Computed values

Ca3SiO in Imma, orthorhombic, phosphorus atom occupying an oxygen lattice site, 1 in every 6 substituted
functional: DFT (r2SCAN)
lattice constant a: 6.785 Å
lattice constant b: 9.618 Å
lattice constant c: 6.808 Å
mean distance from the doped site to its 6 nearest neighbours: 2.598 Å
change in volume per atom: 7.121 %

HfZrAsP in P-6m2, hexagonal
functional: DFT (r2SCAN)
lattice constant a: 3.737 Å
lattice constant c: 12.63 Å
density: 8.168 g/cm³
mean distance to the nearest neighbour: 2.624 Å
shortest distance between two atoms: 2.563 Å

La2RhAu3Zn4 in P-4m2, tetragonal
functional: DFT (r2SCAN)
lattice constant a: 4.272 Å
lattice constant c: 10.96 Å

Ba3In2P4 in C2/c, monoclinic, gallium atom occupying an indium lattice site, 1 in every 8 substituted
functional: DFT (r2SCAN)
lattice constant a: 14.03 Å
lattice constant b: 10.88 Å
lattice constant c: 7.103 Å
mean distance from the doped site to its 4 nearest neighbours: 2.464 Å
change in volume per atom: -0.954 %

Ba2SbTe5 in I4mm, tetragonal, tin atom occupying an antimony lattice site, 1 in every 4 substituted
functional: DFT (r2SCAN)
lattice constant a: 8.345 Å
lattice constant c: 8.819 Å
mean distance from the doped site to its 5 nearest neighbours: 2.978 Å
change in volume per atom: -0.194 %

TiWMn4 in F-43m, cubic, zirconium atom occupying a titanium lattice site, 1 in every 4 substituted
functional: DFT (r2SCAN)
lattice constant a: 6.683 Å
mean distance from the doped site to its 16 nearest neighbours: 2.844 Å
change in volume per atom: 1.706 %

ScZr2P in Cmcm, orthorhombic, antimony atom occupying a phosphorus lattice site, 1 in every 6 substituted
functional: DFT (r2SCAN)
lattice constant a: 3.602 Å
lattice constant b: 10.66 Å
lattice constant c: 8.610 Å
mean distance from the doped site to its 9 nearest neighbours: 2.922 Å
change in volume per atom: 2.812 %

YSc2InN4 in P2/m
functional: DFT (r2SCAN)
lattice constant a: 5.665 Å
lattice constant b: 3.297 Å
lattice constant c: 5.725 Å

HfCo4As2 in P42/mnm, tetragonal, silicon atom occupying an arsenic lattice site, 1 in every 8 substituted
functional: DFT (r2SCAN)
lattice constant a: 6.995 Å
lattice constant c: 3.757 Å
mean distance from the doped site to its 6 nearest neighbours: 2.314 Å
change in volume per atom: -0.850 %

RuCo in P3m1, trigonal, iridium atom occupying a cobalt lattice site (site 3 of 5), Ir doping level: 6.67%
functional: DFT (r2SCAN)
lattice constant a: 2.640 Å
lattice constant c: 20.59 Å
mean distance from the doped site to its 12 nearest neighbours: 2.605 Å
change in volume per atom: 0.746 %

InSiTe3 in P-31m, trigonal
functional: rVV10
lattice constant a: 7.220 Å
lattice constant c: 7.155 Å

Sc4Ir7Ge6 in Im-3m, cubic, silicon atom occupying a germanium lattice site, 1 in every 12 substituted
functional: DFT (r2SCAN)
lattice constant a: 8.137 Å
mean distance from the doped site to its 5 nearest neighbours: 2.475 Å
change in volume per atom: -0.360 %

Mg4B15Ge in P1, triclinic, dopants far apart
functional: DFT (r2SCAN)
lattice constant a: 7.351 Å
lattice constant b: 7.195 Å
lattice constant c: 8.763 Å
shortest distance between the two Ge atoms: 3.638 Å

BaZn2Ga6 in P4/mmm
functional: DFT (PBEsol)
lattice constant a: 4.758 Å
lattice constant c: 7.808 Å

MgZnGaAl2 in I4mm, tetragonal, indium atom occupying an aluminum lattice site, 1 in every 10 substituted
functional: DFT (r2SCAN)
lattice constant a: 4.020 Å
lattice constant c: 11.36 Å
mean distance from the doped site to its 8 nearest neighbours: 2.798 Å
change in volume per atom: 2.054 %

Ti2Ta5 in I4/mmm, tetragonal
functional: DFT (r2SCAN)
lattice constant a: 3.310 Å
lattice constant c: 22.76 Å

Nb2W5C7 in P-6m2, hexagonal, boron atom occupying a carbon lattice site (site 2 of 4), B doping level: 14.3%
functional: DFT (r2SCAN)
lattice constant a: 2.949 Å
lattice constant c: 20.20 Å
mean distance from the doped site to its 6 nearest neighbours: 2.289 Å
change in volume per atom: 1.400 %

4H-ZnS in P63mc, hexagonal, hafnium atom occupying a zinc lattice site (site 2 of 2), 1 in every 16 substituted
functional: DFT (r2SCAN)
lattice constant a: 3.834 Å
lattice constant c: 12.56 Å
mean distance from the doped site to its 4 nearest neighbours: 2.469 Å
change in volume per atom: 2.114 %

Pd2Te3 in P-3m1, trigonal
functional: DFT (r2SCAN)
lattice constant a: 4.114 Å
lattice constant c: 16.14 Å

K2CdSnS4 in C2, I substituting for S (site 2 of 2), 6.25% I
functional: hybrid DFT (HSE06)
lattice constant a: 9.947 Å
lattice constant b: 9.283 Å
lattice constant c: 7.138 Å
mean distance from the doped site to its 2 nearest neighbours: 3.072 Å
change in volume per atom: 3.298 %

Ca2HfO4 in Pbam, orthorhombic
functional: hybrid DFT (HSE06)
lattice constant a: 5.709 Å
lattice constant b: 9.883 Å
lattice constant c: 3.264 Å
density: 5.820 g/cm³
mean distance to the nearest neighbour: 2.164 Å
shortest distance between two atoms: 2.062 Å

Hf3Zr4TiN8 in R-3m, rhombohedral, boron atom occupying a nitrogen lattice site (next to 3 Hf and 3 Zr), 1 in every 16 substituted
functional: DFT (r2SCAN)
lattice constant a: 6.424 Å
lattice constant c: 15.78 Å
mean distance from the doped site to its 6 nearest neighbours: 2.276 Å
change in volume per atom: 1.310 %

Hf3TaFe4 in P4/mmm, tetragonal
functional: DFT (r2SCAN)
lattice constant a: 3.108 Å
lattice constant c: 12.48 Å

ZrVS2Se2 in P2/m, monoclinic
functional: r2SCAN+D3(BJ)
lattice constant a: 5.953 Å
lattice constant b: 3.533 Å
lattice constant c: 6.118 Å
density: 4.701 g/cm³
mean distance to the nearest neighbour: 2.477 Å
β of the conventional cell: 90.86 °